Computed values

Ba2B4Se13 (space group P2_1/c, no. 14) was studied in HSE06, where its calculated minimum direct band gap equals 2.25 eV and its calculated band gap with SOC equals 2.25 eV.
Within r2SCAN+rVV10, InBi (space group Immm) is found to have a compression modulus of 51 GPa.
K3Rh3NpS8 (space group R-3m, no. 166) was studied in r2SCAN, where its shortest Rh–S distance equals 2.40 Å, its shortest Np–S distance equals 2.67 Å and its shortest K–S distance equals 3.13 Å.
SbP3Se9 (space group Cc, no. 9) was studied in r2SCAN+rVV10, where its density-of-states mass of conduction electrons equals 1.8 m0, its effective density of states in the conduction band at 300 K equals 6.1e+19 cm⁻³, its CB1–CB2 separation equals 0.00 eV, its hole effective mass equals 2.3 m0, its hole DOS effective mass equals 5.7 m0 and its effective valence band density of states (300 K) equals 3.4e+20 cm⁻³.